Computed values

| Formula | Space group | System | Theory | Remark | Result |
|---|---|---|---|---|---|
| Al7N3Sb2As2 | P1 | on the lattice of Ga7N3Sb2As2 | PBEsol+D3 | - | calculated energy gap 0.7 eV |
| C2GeSi | R3m | at 2 GPa | rev-vdW-DF2 | - | volume 12 Å³ per atom |
| C<sub>6</sub>Br<sub>4</sub>F<sub>8</sub>N<sub>2</sub>O<sub>6</sub> | P-1 | - | HSE06+D3(BJ) | - | volume 17 Å³ per atom |
| NaHSe (sodium hydrogen selenide) | P2<sub>1</sub>/m | - | BEEF-vdW | - | θ<sub>D</sub> from the mean sound velocity 209.5 K |
| CrGaF6 | P3 | - | r2SCAN | - | volume 12 Å³ per atom |
| Ti<sub>6</sub>Y<sub>2</sub>N | P-3m1 | pressurized to 3 GPa | HSE06 | - | calculated energy gap 0.0 eV |
| Ti3VAu2 | Cm | - | PBEsol | - | volume 16 Å³ per atom |
| Sr<sub>2</sub>BiSbO<sub>6</sub> | R-3 | pressurized to 12 GPa | PET-MAD-S 1.6 (machine-learned potential) | - | volume 14 Å³ per atom |
| Y4OTe5 | C2/m | - | PBEsol | without LO-TO splitting | highest phonon wavenumber at q = 0 (without LO–TO splitting) 651 1/cm |
| BaVNiP2 | I-4m2 | +1% biaxial strain in the (001) plane | PBEsol | - | perpendicular strain ε<sub>⊥</sub> along the (001) normal -0.991 % |
| Zr<sub>4</sub>FeAl<sub>2</sub>O | P-3m1 | - | HSE06 | - | calculated energy gap 0.0 eV |
| WSi | P213 | - | r2SCAN | - | a-axis length 4.863 angstrom; theoretical density 12.24 g/cm^3; mean nearest-neighbour (NN) spacing 2.433 angstrom |